MoH2Cp2 adsorbed on Mo(110) precovered with 6.8 O per nm², 1.75 nm² cell by RPBE//rev-vdW-DF2 (remark: the same calculation in rev-vdW-DF2 missed its lab check on clean surfaces) -> adsorption energy ΔE_ads (exothermic negative) -0.73 eV
AlN in the amorphous state, reaction Al-N + NH3 → Al-NH2 + H-N of one molecule with one Al-N bond, at one 1.86 Å bond picked for a low product, with the attacked Al bonded to 4 N, and the leaving N to 4 Al at angles of 94°, 101° and 139° to the bond, with the molecule beside it, before it reacts by r2SCAN+rVV10 (remark: a learned potential made the glass; other bonds change too) -> Bader charge on the attacked Al atom 2.40 e, Bader charge q(N) of the leaving atom -2.34 e, net Bader charge on the reacting molecule's N -1.59 e, Bader charge on the transferred H atom 0.48 e
(101)-oriented α-cristobalite SiO2 with 4.9 single surface silanol groups per square nanometer, etch step (*O)3SiH + HF(g) + H2O(g) → (*O)2SiHF + *OH + H2O(g) (HF breaking the Si-O back bond, with H2O as the proton's relay), 1.63 nm² cell by rev-vdW-DF2//r2SCAN+rVV10 (remark: not checked against measurements; a better way to the gas may need less) -> desorption energy E_des of the volatile product 0.49 eV
Ti at the Σ5 (001) twist grain boundary in fcc Ir, one solute atom per 0.74 nm² by RPBE (remark: only its sign in r2SCAN was checked against measurements) -> Rice-Wang embrittlement energy per solute atom, signed negative for embrittlers and positive for cohesion enhancers, solute at its lowest-energy site on either fracture surface -0.14 eV
single gas-phase pair of neutral Ne and Ag atoms, lowest electronic state found, the interaction energy over the bare nuclei's repulsion by scalar-relativistic r2SCAN (remark: not checked against measurements) -> Coulomb screening function at an internuclear distance of 0.5 Å 0.0689, Coulomb screening function at an internuclear distance of 0.6 Å 0.0462, Coulomb screening function at an internuclear distance of 0.7 Å 0.0319, Coulomb screening function at an internuclear distance of 0.8 Å 0.0225, Coulomb screening function at an internuclear distance of 0.9 Å 0.0162, Coulomb screening function at an internuclear distance of 1 Å 0.0116
CH2C on CsCl-type RuSi(110) terminated by both Ru and Si by rev-vdW-DF2 -> shortest interfacial C–Si bond, adsorbate C to surface Si 1.84 angstrom, shortest interfacial C–Ru bond, adsorbate C to surface Ru 2.07 angstrom, d_C–C of the adsorbed species 1.40 angstrom, largest C-H bond length inside the adsorbate 1.10 angstrom
InGaZnO4 in a low-density amorphous state at 5.53 g/cm³, O atom (bonded to 2 In and 1 Ga; 3.23 Å from the defect) at an O vacancy holding one H (charge +1; as H on metal; the missing O was bonded to 1 In, 1 Ga and 1 Zn; nearest metals Ga at 1.7 Å, Zn at 2.0 Å, In at 2.3 Å, Ga at 2.8 Å and Ga at 3.3 Å) by HSE06 on r2SCAN geometries (remark: such values missed their lab check; a learned potential made the glass; includes a lasting rearrangement of the glass) -> ¹⁷O quadrupole coupling constant (C_Q) 5.54 MHz
single gas-phase pair of neutral In and Ir atoms, lowest electronic state found, spin-unrestricted by scalar-relativistic r2SCAN -> difference between the numbers of majority- and minority-spin electrons at 1.1 Å 0.00, difference between the numbers of majority- and minority-spin electrons at 1.2 Å 0.00, difference between the numbers of majority- and minority-spin electrons at 1.3 Å 0.00, difference between the numbers of majority- and minority-spin electrons at 1.4 Å 0.00, difference between the numbers of majority- and minority-spin electrons at 1.5 Å 0.00, difference between the numbers of majority- and minority-spin electrons at 1.6 Å 0.00